Compound, Symmetry, Case, Functional, Remark, Result
triclinic BaWN3, "P1, no. 1", "O_{N} (site 5 of 6), on 1 of 18 sublattice sites", AM05, doubtful: it includes the strain energy of another functional's geometry, substitution energy -2.8 eV
monoclinic InGa3Te10, "Cm, no. 8", -, TPSSh, -, calculated bandgap energy 1.2 eV
PtPdTe3Se, -, "neutral V_{Te} (site 1 of 3) in a sheet, 24-site supercell", r²SCAN+rVV10, -, vertical distance between the top and bottom atoms 7.999 Å; average nearest-neighbor outward relaxation at the defect site 0.023 Å; displacement d_max of the most displaced host atom 0.122 Å
orthorhombic Al4As3Sb, "Amm2, no. 38", "neutral V_{Al} (site 2 of 5), 48-site supercell", MVS, -, calculated maximum gap around the Fermi energy 0.731 eV; calculated ε(lowest unoccupied) − ε(highest occupied) 0.000 eV
monoclinic LuHOSe, "P2_1/m, no. 11", "(010) surface, 5.8-Å-thick slab", DFT-PBEsol, -, ionization potential (IP) 4.9 eV
rhombohedral AuAg4, "R-3m, no. 166", "(10-11) surface, 4.9-Å-thick slab", DFT-r2SCAN, -, density of states N(E) averaged over approximately EF ± 0.2 eV 0.262 states/eV per atom
orthorhombic MgCdHgS3, "Imm2, no. 44", "(010) surface, 10.3-Å-thick slab", r²SCAN+rVV10+SOC, -, ionization potential (IP) 6.0 eV
monoclinic MgSn2ZnO4, "Pm, no. 6", "N_{O} (site 1 of 4), on 1 of 16 sublattice sites", rVV10, -, net μ_spin per cell 1 μB; largest on-site spin moment 0.301 μB
rhombohedral PtAuBi2, "R-3m, no. 166", "neutral V_{Bi}, 28-atom simulation cell, with respect to the elemental phases", MACE-MPA-0 (machine-learned potential), -, formation enthalpy 0.8 eV
monoclinic CdSn5Te6, "C2/m, no. 12", -, DFT-r2SCAN, -, a-axis length 7.737 Å; length of lattice vector b 13.41 Å; cell length c 7.745 Å; density 6.448 g/cc; mean nearest-neighbour distance 3.123 Å; β angle of the conventional unit cell 109.4 °
γ-Ba4Ta2O9, "P6_3/m, no. 176", "Ca_{Ba} (site 3 of 3), on 1 of 8 sublattice sites", SevenNet-l3i5 (machine-learned potential), -, substitution energy -0.3 eV
Nb3Ni, Pm-3n, "Pt substituting for Ni, 1 in 8", rMS-RPBEl, doubtful: it includes the strain energy of another functional's geometry, substitution energy -1.6 eV
Ti5Co6Ni, C2/m, "neutral Co vacancy (next to 5 Co, 2 Ni and 6 Ti), 24-atom cell, from the pure elements", SevenNet-0 (machine-learned potential), -, formation enthalpy 0.4 eV
orthorhombic Hg2MgO3, "Cmc2_1, no. 36", -, PBEsol+D3(BJ), -, ΔEf -1.2 eV atom⁻¹
orthorhombic Y2CuSe, "Cmcm, no. 63", "(100) surface, 3.9-Å-thick slab", DFT-PBEsol, -, vacuum work function 2.9 eV
La3GeN, -, "(100) slab, approximately 10 Å thick, indexed in the ordered unit cell, with Lu on the outermost La sites", DFT-PBEsol, -, vacuum work function 2.5 eV
C14 TiZn2, P63/mmc, "(10-10) surface, 8.6 Å film", DFT-PBEsol, -, surface energy per unit area 1.8 J/m^2
cubic Cs2AgIrCl6, "Fm-3m, no. 225", "(110) surface, 10.7-Å-thick slab", DFT-HSE06, -, calculated minimum vertical band gap 1.595 eV
tetragonal CuAlTe2, "I-42d, no. 122", -, DFT-PBEsol, -, shear modulus (VRH average) 25.50 GPa; E_Hill 66.71 GPa; elastic constant C11 80.12 GPa; elastic constant C12 46.50 GPa; elastic constant C13 47.25 GPa; elastic constant C33 79.64 GPa
rhombohedral YNi4Ga2Al, "R-3m, no. 166", "(10-10) surface, 4.6-Å-thick slab", HISS, doubtful: it includes the strain energy of another functional's geometry, surface energy per unit area 1.7 J/m^2
orthorhombic In2TiO5, "Cmcm, no. 63", "neutral V_{O} (4-fold site), 32-atom simulation cell, with respect to the elemental phases", SevenNet-0 (machine-learned potential), -, formation enthalpy 3.4 eV
Mn2IrCo2PtAl2, P-4m2, "Fe substituting for Co (site 1 of 2), 1 in 8", DFT-PBEsol, -, density of states N(E) averaged over approximately EF ± 0.4 eV 0.462 states/eV per atom; spin polarisation of the electronic states near the Fermi level 71.64 %; net μ_spin per cell 35.03 μB; largest on-site spin moment 3.142 μB
Pt2B, P63/mmc, "Co substituting for Pt, 1 in 16", AM05, -, density of states N(E) averaged over approximately EF ± 0.4 eV 0.567 states/eV per atom; spin polarisation of the electronic states near the Fermi level -14.89 %; largest on-site spin moment 1.367 μB
FePO4, C2221, "Mn substituting for Fe, 1 in 4", DFT-HSE06, not the ground state, calculated maximum gap around the Fermi energy 3.624 eV; calculated ε(lowest unoccupied) − ε(highest occupied) 3.624 eV; net μ_spin per cell 19 μB; largest on-site spin moment 4.050 μB
orthorhombic BaAgSi, "Immm, no. 71", "(100) surface, 8.9-Å-thick slab", DFT-HSE06, -, calculated bandgap energy 0.0 eV
ilmenite NiTiO3, -, "vanadium substituting for Ti, on 1 of 8 sublattice sites", mBEEF, not the ground state, largest on-site spin moment 1.653 μB
orthorhombic Mn3VCr3Ru, "Pmmm, no. 47", -, DFT-r2SCAN, doubtful, volume per atom 13 A^3/atom
hexagonal YScPt, "P-62m, no. 189", -, r²SCAN+SOC, -, density of states N(E) averaged over approximately EF ± 0.2 eV 0.937 states/eV per atom
Y2PtAs2, P63mc, "(10-10) surface, 14.7 Å film", DFT-r2SCAN, -, vacuum work function 3.3 eV
MgIn2As2, P63/mmc, "(10-10) surface, 10.5 Å film", DFT-PBEsol, -, surface energy per unit area 1.0 J/m^2
rhombohedral Fe2O3, "R-3c, no. 167", "Ti_{Fe}, on 1 of 16 sublattice sites", DFT-r2SCAN, -, spin polarisation of the electronic states near the Fermi level -95.37 %; net μ_spin per cell 54 μB; largest on-site spin moment 3.962 μB
Au4Si, -, "(110) slab, ca. 8 Å thick, outermost gold exchanged for cadmium", DFT-r2SCAN, -, vacuum work function 3.8 eV